DFT results

Within r2SCAN+rVV10 with HSE06 band edges, La2SiO5(10-1) [P21/c] on a CuBSe2(110) [I-42d] substrate is found to have an E_v(film) - E_v(substrate) of -2.58 eV and an E_c(film) - E_c(substrate) of 1.32 eV.